HSE06 on r2SCAN geometries predicts that an O atom (neighbours Zn at 1.91 Å (which has 3 O), Ga at 1.91 Å (3 O), Zn at 1.92 Å (4 O), Zn at 2.11 Å (4 O); 2.74 Å from the defect) at an O vacancy (charge 0; the missing O was bonded to 1 In, 1 Ga and 1 Zn; nearest metals In at 1.4 Å, Ga at 1.4 Å, Zn at 2.6 Å, Zn at 3.4 Å and Zn at 3.5 Å) in InGaZnO4 in a low-density amorphous state at 5.24 g/cm³ (remark: such values missed their lab check; a learned potential made the glass) has a quadrupole coupling C_Q of ¹⁷O of -2.11 MHz and a field-gradient asymmetry η of 0.71.

r2SCAN with semicore states gives an O atom (bonded to 1 In and 2 Ga at 1.91 to 2.14 Å) in amorphous In-Ga-Zn-O (In:Ga:Zn = 4:2:3) (defect-free, quenched sample 5) (remark: such values missed their lab check; a learned potential made the glass) a quadrupole coupling C_Q of ¹⁷O of 3.81 MHz.

HSE06 on r2SCAN geometries gives an O atom (bonded to 1 In and 2 Ga at 1.89 to 2.05 Å) in amorphous In-Ga-Zn-O (In:Ga:Zn = 2:1:1) (defect-free, quenched sample 4) (remark: such values missed their lab check; a learned potential made the glass) a quadrupole coupling C_Q of ¹⁷O of 4.07 MHz.

r²SCAN predicts that an O atom (bonded to 1 In, 2 Ga and 1 Zn; 2.83 Å from the defect) at interstitial H (charge -1; as H on metal; nearest metals Ga at 1.6 Å, Zn at 2.0 Å, Zn at 2.1 Å, Zn at 3.2 Å and Zn at 3.3 Å) in amorphous In-Ga-Zn-O (In:Ga:Zn = 1:3:6) (remark: such values missed their lab check; a learned potential made the glass; usually not the lowest form at this charge) has a quadrupole coupling C_Q of ¹⁷O of 3.15 MHz and a field-gradient asymmetry η of 0.24.

HSE06 on r2SCAN geometries gives an O atom (bonded to 2 Ga; 3.32 Å from the defect) at an O vacancy holding one H (charge -1; as H on metal; the missing O was bonded to 3 In; nearest metals In at 1.6 Å, In at 2.1 Å, Ga at 3.1 Å, In at 3.5 Å and In at 3.6 Å) in amorphous In-Ga mixed oxide with a molar In-to-Ga ratio of 1:1 (remark: such values missed their lab check; a learned potential made the glass; it may ionize in a larger cell; metals trap two of the electrons, and in HSE06 such forms are almost never as stable as charge +1) a quadrupole coupling C_Q of ¹⁷O of 5.48 MHz.

HSE06 on r2SCAN geometries predicts that an O atom (bonded to 1 In, 1 Ga and 1 Zn; to 2 In, 1 Ga and 1 Zn without the defect; 2.60 Å from the defect) at an O vacancy holding one H (charge +1; as H on metal; the missing O was bonded to 2 In and 2 Zn; nearest metals Zn at 1.8 Å, In at 2.2 Å, Zn at 2.6 Å, In at 3.1 Å and Ga at 3.1 Å) in amorphous In-Ga-Zn-O (In:Ga:Zn = 3:1:1) (remark: such values missed their lab check; a learned potential made the glass) has a quadrupole coupling C_Q of ¹⁷O of 5.13 MHz.

HSE06 on r2SCAN geometries gives an O atom (bonded to 2 Ga and 1 Zn; 3.36 Å from the defect) at an O vacancy holding one H (charge +1; as H on metal; the missing O was bonded to 1 Ga and 3 Zn; nearest metals Zn at 1.7 Å, Zn at 1.9 Å, Zn at 2.1 Å, Ga at 2.7 Å and In at 3.5 Å) in amorphous In-Ga-Zn-O (In:Ga:Zn = 1:2:1) (remark: such values missed their lab check; a learned potential made the glass) a quadrupole coupling C_Q of ¹⁷O of 5.50 MHz.

LAK on r2SCAN geometries predicts that an O atom (bonded to 3 In and 1 Zn; 3.28 Å from the defect) at interstitial H (charge +1; as a hydroxyl; nearest metals In at 2.5 Å, In at 2.6 Å, In at 2.7 Å, In at 2.9 Å and In at 3.1 Å) in amorphous In-Ga-Zn oxide (In:Ga:Zn = 10:1:1) (remark: such values missed their lab check; a learned potential made the glass; includes a lasting rearrangement of the glass) has a quadrupole coupling C_Q of ¹⁷O of 2.90 MHz.